DFT results

Crystal, System, Method, Remark, Result
"GaN (wurtzite), Cr content 16.7% of cation sites", "zero stress, one Ga₄₀Cr₈N₄₈ SQS supercell, best unconstrained minimum-energy path found for switching 48 f.u.", HSE06 on r2SCAN+rVV10 geometries, -, calculated energy gap (at the transition state) 1.52 eV
"monoclinic Hf₀.₅Zr₀.₅O₂, space group P21/c, with Al on 6.25% and Ta on 6.25% of cation sites", "epitaxially strained to the (001) plane of the polar phase at 0% biaxial strain, in its own lowest-energy orientation, single Hf₁₄Zr₁₄Al₂Ta₂O₆₄ SQS", HSE06 on r2SCAN+rVV10 geometries, not checked against measurements, calculated energy gap (counting any defect levels) 5.19 eV
"(Zn, Ti) co-doped layered hexagonal GaN with 8.33% Zn and 8.33% Ti on the cation sites, layers held flat", "0% biaxial strain relative to the wurtzite phase's (0001) plane, one Ga₄₀Zn₄Ti₄N₄₈ SQS cell", r2SCAN, the same calculation in HSE06 missed its lab check, calculated energy gap (counting any defect levels) 2.00 eV
polar orthorhombic (Pca21) ZrO₂ with Y on 6.25% of the cation sites and Cl on 3.12% of the anion sites, "zero external stress, single Zr₃₀Y₂O₆₂Cl₂ SQS cell, concerted ferroelectric switching via tetragonal geometry", HSE06 on r2SCAN+rVV10 geometries, -, calculated energy gap (at the transition state) 5.19 eV
polar orthorhombic (Pca21) Hf₀.₅Zr₀.₅O₂ with Zn on 3.12% of the cation sites and compensating vacancies on 1.56% of the O sites, "(001) film under -2% biaxial strain, one quasirandom Zr₁₆Hf₁₅ZnO₆₃ supercell, lowest of the unconstrained polarization-reversal paths found, 32 f.u. reversed", HSE06 on r2SCAN+rVV10 geometries, -, calculated energy gap (at the transition state) 5.27 eV
layered hexagonal (held flat) AlN with Zn on 16.7% of the cation sites and Ge on 16.7% of the cation sites, "stress-free, one quasi-random Al32Zn8Ge8N48 cell", HSE06 on r2SCAN+rVV10 geometries, this method missed its lab check, calculated energy gap (counting any defect levels) 2.45 eV
polar orthorhombic (Pca21) HfO₂ with La on 6.25% of the cation sites and compensating vacancies on 1.56% of the O sites, "epitaxially strained to the (111) plane of the polar phase at +2% biaxial strain, in its own lowest-energy orientation, single Hf₃₀La₂O₆₃ SQS", LDA, not checked against measurements, calculated energy gap (counting any defect levels) 3.53 eV
ZB AlN containing 25% zinc and 25% tin (cation basis), "σ = 0, single SQS configuration, Al₂₄Zn₁₂Sn₁₂N₄₈", r2SCAN, the same calculation in HSE06 missed its lab check, calculated energy gap (counting any defect levels) 0.97 eV
tetragonal (P42/nmc) phase of ZrO₂ with cation-site Y on 6.25% of cation sites and anion-site H on 3.12% of anion sites, "σ = 0, single SQS configuration, Zr₃₀Y₂O₆₂H₂", HSE06 on r2SCAN+rVV10 geometries, not checked against measurements, calculated energy gap (counting any defect levels) 5.38 eV
polar orthorhombic (Pca21) Hf0.5Zr0.5O2 with Gd on 12.5% of the cation sites and F on 6.25% of the anion sites, "stress-free, one quasi-random Hf14Zr14Gd4O60F4 cell", HSE06 on r2SCAN+rVV10 geometries, not checked against measurements; 4f levels left out, calculated energy gap (counting any defect levels) 5.69 eV
"monoclinic (P21/c) HfO2 with La on 12.5% of the cation sites and compensating vacancies on 3.12% of the O sites, with the dopants filling adjacent cation planes in turn, normal to the polar phase's a axis", "stress-free, Hf28La4O62 cell", r2SCAN, not checked against measurements, calculated energy gap (counting any defect levels) 3.98 eV
polar orthorhombic (Pca21) HfO2 with Y on 6.25% of the cation sites and compensating vacancies on 1.56% of the O sites, "clamped to the polar phase's (111) plane at +3% biaxial strain, in its own lowest orientation, one quasi-random Hf30Y2O63 cell", HSE06 on r2SCAN+rVV10 geometries, not checked against measurements, calculated energy gap (counting any defect levels) 5.10 eV